We ran DFT-HSE06 on Hf2PdSi2 (C2/m) (remark: doubtful: it includes the strain energy of another functional's geometry) and found that its E$_{f}$ is -0.97 eV per atom.
We ran DFT-r2SCAN on the (100) surface plane of tetragonal Fe$_{7}$Ir (I4/mmm, #139) (10.1 Å thick) and found that its density of states within about 0.2 eV of the Fermi energy is 0.690 states/eV per atom, its spin polarization near the Fermi level is -60.77 % and its largest atomic spin magnetic moment is 3.104 μB.